monoclinic HgCa2Br6 (space group C2/m); r2SCAN+D3(BJ); mean electron mass: 0.45 m_e
α-zinc orthovanadate, Zn-site C (C_{Zn}) (site 2 of 2), substitution level 1/6; PBEsol0; theoretical gap between filled and empty levels: 2.902 eV
(110)-oriented tetragonal Ru3VSi2 surface (space group P4/mmm), film 6.2 angstroms in thickness; HSE (remark: doubtful: it includes the strain energy of another functional's geometry); surface energy: 2.2 J/m2
monoclinic Rh6PtRu17 (space group C2); r²SCAN; lattice constant a: 10.14 Å; lattice constant b: 9.383 Å; lattice constant c: 6.903 Å
monoclinic Sn4Cu3Ag9 (space group Pm), neutral H interstitial defect (H_{i}), simulation box of 32 atoms; r²SCAN (remark: doubtful: the k-mesh, or the interpolation on it, may be too coarse); density of states within about 0.4 eV of the Fermi level: 0.268 states/eV per atom
orthorhombic NiPt3La4 (space group Pmm2), Ni-site Pd (Pd_{Ni}), substitution level 1/4; r2SCAN+rVV10; density of states within about 0.4 eV of the Fermi level: 0.717 states/eV per atom
(110)-oriented tetragonal Al2Zn2Ca surface (space group P4/nmm), film 6.2 angstroms in thickness; PET-OMat-S (machine-learned potential); surface energy: 0.9 J/m2
(001)-oriented B20 nickel monosilicide surface, film 6.7 angstroms in thickness; BLYP; density of states within about 0.2 eV of the Fermi level: 0.365 states/eV per atom